First-principles data

## Bi2Te3O10 (C2/c)
r2SCAN results
remark: doubtful
hole effective mass mh* harmonically averaged over directions: 1.768 m₀